Simulation summary

Ag$_{2}$PbPuBr$_{8}$ (P$\bar{1}$, no. 2) by HSE06 => theoretical band gap 0.92 eV
LiGaGe (P6$_{3}$mc, no. 186) by HSE06 => theoretical least direct gap 0.10 eV, theoretical band gap with spin-orbit coupling 0.00 eV
Sc$_{5}$Mg$_{2}$Ir$_{2}$In (P4/mbm, no. 127) by r²SCAN => states at the Fermi level per eV per atom of its element (Sc 3d) 0.96, states at the Fermi level per eV per atom of its element (Ir 5d) 0.18, states at the Fermi level per eV per atom of its element (In 5s) 0.018, states at the Fermi level per eV per atom of its element (In 5p) 0.54
D03 FeCo$_{3}$ by r²SCAN => interband ε2 (0.5 eV) 14, interband ε2 (0.75 eV) 12, interband ε2 (1 eV) 7.1, interband ε2 (1.25 eV) 6.0, interband ε2 (1.5 eV) 11, interband ε2 (2 eV) 17
orthorhombic RbK2AgO2 (#58) by r²SCAN => distance to the next valence band 0.00 eV
RaZn$_{2}$As$_{2}$ (I4/mmm, no. 139) by r²SCAN => distance to the next valence band 0.10 eV
TiFePt2 (P4/mmm) by r²SCAN => magnetic moment 0.49 μB/atom
Na$_{4}$AgVCl$_{8}$ (Cmmm, no. 65) by r²SCAN+U+rVV10 => magnetic moment 0.00 μB/atom